Calculated properties

ωB97X-D3(BJ) run on transition state of the gas-phase oxidative addition NbHCp2 + H2O → NbH2Cp2(OH), singlet path finished: O-H distance (breaking bond) = 1.35 Å, O-H Mayer bond order (breaking bond) = 0.28, Nb-O distance (forming bond) = 2.25 Å, Nb-O Mayer bond order (forming bond) = 0.56, Nb-H distance (forming bond) = 1.76 Å, Nb-H Mayer bond order (forming bond) = 0.56
ωB97X-D3(BJ) run on gas-phase abstraction channel Co(tmeda)Cl2 + OH → Co(CH3N(CH2)CH2CH2N(CH3)CH3)Cl2 + H2O, tmeda: tetramethylethylenediamine finished: O-H distance (new bond in the second product) = 0.96 Å, O-H Mayer bond order (new bond in the second product) = 1.00, Hirshfeld charge on the O in the second product = -0.33 e